[hybrid DFT (HSE06)] bilayer of a-HfO2 on top of a-In2O3, In atom (bonded to 4 O at 2.04 to 2.12 Å and 1 F at 2.21 Å; bonded to the added F; 0.7 Å into the amorphous HfO2 from the interface) at an O vacancy with added F (charge +1; 2.3 Å into the amorphous HfO2 from the interface) in a stack (remark: one small model of the interface): In IAO charge (ground state) = 1.21 e
[hybrid DFT (HSE06)] bilayer of a-HfO2 on top of a-InGaZnO4, In atom (bonded to 3 O at 2.30 to 2.34 Å; 2.8 Å from the defect's centre; 0.1 Å into the amorphous InGaZnO4 from the interface) at an O vacancy (charge 0; 1.9 Å into the amorphous HfO2 from the interface) in a stack (remark: one small model of the interface; includes a wider rearrangement of the stack; atoms move off their sites; the carrier is trapped on other atoms nearby): In IAO charge (ground state) = 0.48 e
[hybrid DFT (HSE06)] model 2 of an amorphous SiO2 film on amorphous InGaZnO4, In atom (bonded to 5 O at 2.06 to 2.25 Å; 2.8 Å from the defect's centre; 0.3 Å into the amorphous SiO2 from the interface) at a Ga vacancy with added H (charge +2; spin moment 2 μB; 2.2 Å into the amorphous InGaZnO4 from the interface) in a stack (remark: one small model of the interface; includes a wider rearrangement of the stack; atoms move off their sites): In IAO charge (ground state) = 1.33 e